Q: What does ωB97M-V//r2SCAN+rVV10 give for the etch step (*Si)2(*SiH)SiF + F2(g) → (*Si)2SiF2 + *SiHF (F2 breaking the Si-Si dimer bond) on Si(100)-(2×1):H with one H on each dimer atom (1.18 nm² cell) (remark: not checked against measurements)?
A: The ΔE from the separated reactants to the product is -8.33 eV and the reaction energy from the separated reactants to the product, at the best site found is -8.40 eV.

Q: What does r2SCAN+rVV10//rev-vdW-DF2 give for *CH<sub>3</sub>C → *CH<sub>2</sub>C + *H over Mo(321) (remark: not checked against measurements)?
A: The ΔE<sub>r</sub> (each adsorbed species calculated separately) is -0.69 eV.

Q: What does rev-vdW-DF2//r2SCAN+rVV10 give for the reaction H* + H* → H2(g) (recombinative desorption) at neighbouring atoms of two dimers in one row (Si-H and Si-H) on hydrogen-covered silicon (001)-2×1 surface with a single tin atom in the nearest like top-layer site without a bond to the reaction site (2.36 nm² cell) (remark: not checked against measurements)?
A: The energy change of reaction, final state = separated products is 2.24 eV, the surface reaction energy excluding product desorption is 2.16 eV and the desorption energy of the gaseous product is 0.08 eV.

Task: estimate the rev-vdW-DF2//r2SCAN+rVV10 result for the etch step Cl2(g) → 2 Cl (each on 3 Ti) (Cl2 breaking its Cl-Cl bond) on clean Ti(0001) slab (1.19 nm² cell) (remark: not checked against measurements; its electronic state is in doubt; r2SCAN+rVV10's magnetism here may be an artefact).
Answer: ΔE from the separated reactants to the product -7.23 eV

Task: estimate the rev-vdW-DF2 result for the reaction Co(tmeda)* → Co(CH3N(CH2)CH2CH2N(CH3)CH3)* + H* on Si-terminated CoSi2(111) (tmeda: tetramethylethylenediamine) (remark: this method puts whole depositions too far uphill).
Answer: ΔE<sub>r</sub> (each adsorbed species calculated separately) 0.10 eV

Task: estimate the rev-vdW-DF2 result for the elementary step Al(C<sub>2</sub>H<sub>5</sub>)<sub>3</sub>* → Al(C<sub>2</sub>H<sub>5</sub>)<sub>2</sub>* + C<sub>2</sub>H<sub>5</sub>* on IrAl(110) with mixed Al/Ir termination (remark: this method puts whole depositions too far uphill; a bond is so stretched that an adsorbate may be little more than its pieces).
Answer: ΔE<sub>r</sub> (each adsorbed species calculated separately) -0.47 eV

Q: What does HSE06-D3(BJ)//r2SCAN+rVV10 give for the reaction 2 P (top layer) → P2(g) + a dimer vacancy (desorption of a group V dimer) at the two atoms of one dimer (bare P and bare P) on clean GaAs(001)-β2(2×4) (the dimer is a top one, 2.55 nm² cell) (remark: not checked against measurements)?
A: The energy change of reaction, final state = separated products is 3.52 eV.

Task: estimate the rev-vdW-DF2 result for Mo(NH<sub>2</sub>)F<sub>2</sub>* decomposition to Mo(NH<sub>2</sub>)F* + F* over Mo/N-terminated β-Mo<sub>2</sub>N(001) (remark: this method puts whole depositions too far uphill).
Answer: ΔE<sub>r</sub> (each adsorbed species calculated separately) 0.06 eV

Q: What does r2SCAN+rVV10//rev-vdW-DF2 give for the reaction Ti(N(CH3)2)2Cl2* + H* → Ti(N(CH3)2)Cl2* + HN(CH3)2* on Al-terminated γ-TiAl(110) (remark: this method puts whole depositions too far uphill; the slab's lower magnetic state isn't used)?
A: The ΔE<sub>r</sub> (each adsorbed species calculated separately) is 0.42 eV.

Q: What does r2SCAN+rVV10 give for the reaction [C4H9S]* + HfI4 → I* + [C4H9S]HfI3 at a full inhibitor layer of butanethiol (bound by BuSH + OH* → C4H9S* + H2O; 3.3 per nm²) on amorphous HfO<sub>2</sub> surface bearing 6.7 OH groups per nm² (1.19 nm² cell) (remark: not checked against measurements; one patch of a glass that a learned potential made)?
A: The overall energy change of reaction from isolated reactants to isolated products is -0.08 eV.

Task: estimate the optB88-vdW//rev-vdW-DF2 result for dissociation of adsorbed SiBr<sub>2</sub>Cl<sub>2</sub> into SiBrCl<sub>2</sub>* and Br* on Si-terminated t-MoSi<sub>2</sub>(112) (tetragonal) (remark: not checked against measurements).
Answer: ΔE<sub>r</sub> (each adsorbed species calculated separately) -1.56 eV

Q: What does r2SCAN+rVV10 give for the etch step *Ga + *OH + HBr(g) → *Ga-Br + H2O(g) (HBr turning OH into H2O, with its Br going to Ga; once the site has reacted with 1 HBr) on pristine amorphous InGaZnO<sub>4</sub> surface (1.16 nm² cell) (remark: not checked against measurements; one patch of a glass that a learned potential made; other bonds change too)?
A: The most favorable ΔE<sub>r</sub> among the sites examined, with reactants and products both at infinite separation is -0.92 eV.

Task: estimate the rev-vdW-DF2//r2SCAN+rVV10 result for the reaction BH3(g) → BH2* + H* (dissociative adsorption) at two neighbouring rebonded atoms at a step's foot (bare Ge and bare Ge) on otherwise hydrogen-terminated Si(001) 2x1 surface with rebonded SB-type steps (4.73 nm² cell) (remark: not checked against measurements).
Answer: ΔE<sub>rxn</sub> from the separated reactants to the product -1.78 eV

Task: estimate the optB88-vdW//rev-vdW-DF2 result for *HCOO → *HCO + *O over Ni(111) (remark: not checked against measurements).
Answer: ΔE<sub>r</sub> (each adsorbed species calculated separately) 0.35 eV

Q: What does rev-vdW-DF2 give for the dissociation of adsorbed Mo(C<sub>6</sub>H<sub>6</sub>) into adsorbed Mo and adsorbed C<sub>6</sub>H<sub>6</sub> on the Si-terminated Mo<sub>3</sub>Si(110) surface (remark: this method puts whole depositions too far uphill)?
A: The ΔE<sub>r</sub> (each adsorbed species calculated separately) is 1.83 eV.

Task: estimate the rev-vdW-DF2//r2SCAN+rVV10 result for the reaction O-H* + Ru(EtCp)2 → O-Ru(EtCp)* + EtCpH (Ru(EtCp)2 = bis(ethylcyclopentadienyl)ruthenium) on amorphous Ta<sub>2</sub>O<sub>5</sub> surface bearing 4.7 OH groups per nm² (1.27 nm² cell) (remark: not checked against measurements; one patch of a glass that a learned potential made; the slab has a lower form).
Answer: final-state energy with products adsorbed, relative to reactants at infinite separation 0.07 eV, overall energy change of reaction from isolated reactants to isolated products 0.96 eV and desorption energy of the gaseous by-product 0.89 eV

Task: estimate the RPBE//rev-vdW-DF2 result for the reaction SiHN(C(CH3)(NCH3))(CH3)* → SiN(C(CH3)(NCH3))(CH3)* + H* on Sc/Si-terminated ScSi(010) (axes c < a < b) (remark: not checked against measurements; the program warned about an electronic state).
Answer: ΔE<sub>r</sub> (each adsorbed species calculated separately) -0.23 eV

Task: estimate the r2SCAN+rVV10//rev-vdW-DF2 result for the reaction CHCHCCCH* → CHCCCH* + CH* on Si-terminated IrSi(011) (axes b < a < c) (remark: not checked against measurements).
Answer: ΔE<sub>r</sub> (each adsorbed species calculated separately) 1.42 eV

Task: estimate the ωB97M-V//r2SCAN+rVV10 result for the ligand transfer O* + NbCl5 → O-NbCl4* + Cl*, which hands Cl to a top Zr atom (originally bonded to 6 O) on clean monoclinic ZrO<sub>2</sub>(-111) surface (1.33 nm² cell) (remark: not checked against measurements; the ligand ends on another atom).
Answer: reaction energy from the separated reactants to the product, at the best site found -4.29 eV

Task: estimate the ωB97M-V//r2SCAN+rVV10 result for the reaction O-H* + Ru(EtCp)2 → O-Ru(EtCp)* + EtCpH (Ru(EtCp)2 = bis(ethylcyclopentadienyl)ruthenium) at a full inhibitor layer of bis(dimethylamino)dimethylsilane (bound by SiMe2(NMe2)2 + H* → SiC4H12N* + C2H7N; 2.0 per nm²), less one molecule per cell, on OH/NH-covered β-Si<sub>3</sub>N<sub>4</sub>(0001), with 6.0 OH nm⁻² and 6.0 NH nm⁻² (1.50 nm² cell) (remark: not checked against measurements; the slab has a lower form).
Answer: final-state energy with products adsorbed, relative to reactants at infinite separation 0.37 eV and overall energy change of reaction from isolated reactants to isolated products 1.97 eV

Task: estimate the r2SCAN on r2SCAN+rVV10 geometries result for the reaction Si-H + H2S → Si-SH + H2 of one molecule with one Si-H bond in amorphous Si<sub>36</sub>N<sub>22</sub>C<sub>28</sub>H<sub>54</sub> (SiCN:H, [H] = 39 at.%) (at one 1.49 Å bond picked as typical, with the attacked Si bonded to H at 1.49, N at 1.73, N at 1.78 and C at 1.95 Å, and the leaving H to 1 Si) (remark: the same calculation in r2SCAN+rVV10 missed its lab check on reaction energies; the glass is a bond-switching model).
Answer: reaction energy (relative to the gas-phase molecule and pristine glass, by-product in the gas phase, negative if exothermic) 0.15 eV

Task: estimate the HSE06-D3(BJ)//r2SCAN+rVV10 result for the reaction O-H* + MoCl5 → O-MoCl4* + HCl at a full inhibitor layer of 2,2,6,6-tetramethyl-3,5-heptanedione (enol) (bound by Hthd + OH* → C11H19O2* + H2O; 1.4 per nm²), less one molecule per cell, on amorphous SiO2 with 4.1 OH per nm² (1.45 nm² cell) (remark: not checked against measurements; one patch of a glass that a learned potential made; the slab has a lower form).
Answer: overall energy change of reaction from isolated reactants to isolated products -0.29 eV

Q: What does RPBE//rev-vdW-DF2 give for decomposition of surface-bound Ru(CH<sub>2</sub>C(CH)CH<sub>2</sub>) to adsorbed Ru and adsorbed CH<sub>2</sub>C(CH)CH<sub>2</sub> on ruthenium (0001) (remark: this method puts whole depositions too far uphill)?
A: The ΔE<sub>r</sub> (each adsorbed species calculated separately) is 0.28 eV.

Task: estimate the rev-vdW-DF2 result for dissociation of adsorbed cyclo[CH<sub>2</sub>CH<sub>2</sub>CH<sub>2</sub>CHCH] into cyclo[CH<sub>2</sub>CH<sub>2</sub>CHCHCH]* and H* on Rh(211) (remark: not checked against measurements).
Answer: ΔE<sub>r</sub> (each adsorbed species calculated separately) -0.38 eV